1. reaction MnI(CO)3⁺(g) → Mn(CO)3(g) + I⁺(g): ωB97M-V//ωB97X-D3(BJ) (remark: not checked against measurements; includes a large, rough spin-orbit shift; far from the other functionals) energy change on dissociation at 0 K 6.46 eV
2. Al/Ni-terminated (110) face of NiAl with one nitrogen atom substituted at a top-layer aluminum site, optimized geometry has N off its nominal site: r2SCAN+rVV10 on rescaled rev-vdW-DF2 geometries (remark: the same calculation in rev-vdW-DF2 missed its lab check on pure metals) substitution energy of N for Al (N referenced to gas-phase NH$_3$ minus 3/2 H$_2$, Al to solid Al) 3.15 eV, impurity segregation energy, E(this site) − E(same site type 4.2 Å deep) -1.58 eV
3. OH-terminated m-HfO$_2$(-111) (terminal OH: 2.3 nm⁻², bridging OH: 2.3 nm⁻²), surface O atom (bonded to 3 Hf, and to Hf of the adsorbate; 1.2 Å below the adsorbate-free surface's top heavy atom) beside the adsorbed product of the step O-H* + Hf(MeCp)2Me(OMe) → O-Hf(MeCp)Me(OMe)* + MeCpH, at a coverage of 0.76/nm²: HSE06 ΔSCF on r2SCAN+rVV10 geometries (remark: its lab check passed, but had no case like this; the product may have lower forms) O 1s XPS binding energy referred to the vacuum level of the surface before adsorption and calibrated to a single measured peak 535.19 eV, O 1s chemical shift referenced to the substrate's own O 1s line 0.00 eV
4. gaseous TiCp(OH), name: (cyclopentadienyl)(hydroxo)titanium: ωB97M-V//ωB97X-D3(BJ) proportion of Ti 3d character in the vertically ionised molecular orbital 64 %, proportion of Ti 4s character in the vertically ionised molecular orbital 30 %, rms radius of the hole orbital for vertical ionization 1.5 Å
5. gas-phase reaction Rh(EtCp)(cod) + H2 → RhH(cod) + EtCpH, cod: 1,5-cyclooctadiene: transition-state theory on r2SCAN-D4//PBE0-D3(BJ) (remark: not checked against measurements; the saddle lies below the separated products; oxidative addition wasn't searched) log10(k′/s⁻¹), with k′ the pseudo-first-order rate constant at 100 Pa co-reactant and 200 °C -11.9, log10(k′/s⁻¹), with k′ the pseudo-first-order rate constant at 100 Pa co-reactant and 300 °C -8.4, log10(k′/s⁻¹), with k′ the pseudo-first-order rate constant at 100 Pa co-reactant and 400 °C -6.5
6. gas-phase reaction Cu(nacnac)(CO) → Cu(nacnac) + CO, nacnac: N,N'-dimethyl-2,4-pentanediiminato: a collision-limit estimate on CCSD(T)//PBE0-D3(BJ) (remark: not checked against measurements) log10 of the upper-bound first-order rate constant (s⁻¹) in the high-pressure limit at 200 °C 4.0, log10 of the upper-bound first-order rate constant (s⁻¹) in the high-pressure limit at 300 °C 6.4, log10 of the upper-bound first-order rate constant (s⁻¹) in the high-pressure limit at 400 °C 8.1
7. the reaction Al(CH3CH(CH2)CH3)2(iPr-amd)* → Al(CH3CH(CH2)CH3)(iPr-amd)* + CH3CH(CH2)CH3* on Al/Co-terminated CoAl(110), iPr-amd: N,N'-diisopropylacetamidinate: harmonic transition-state theory on optB88-vdW//rev-vdW-DF2 (remark: the same calculation in rev-vdW-DF2 missed its lab check on barriers; further bonds break past the saddle) log10 k$_{fwd}$ (s⁻¹) at 200 °C 12.3, log10 k$_{fwd}$ (s⁻¹) at 300 °C 12.5, log10 k$_{fwd}$ (s⁻¹) at 400 °C 12.6, lg(k$_{rev}$/s⁻¹) at 300 °C, site-normalised, unit coverages 1.2, log10 of the reactive sticking coefficient at 300 °C 0.0
8. the reaction CH3CHC(O)CHCHCHCH* → CH3CHC(O)CHCHCHC* + H* on Ir(111): harmonic transition-state theory on rev-vdW-DF2 (remark: this method missed its lab check on barriers) log10 k$_{fwd}$ (s⁻¹) at 200 °C 8.7, log10 k$_{fwd}$ (s⁻¹) at 300 °C 9.5, log10 k$_{fwd}$ (s⁻¹) at 400 °C 10.1, lg(k$_{rev}$/s⁻¹) at 300 °C, site-normalised, unit coverages 8.2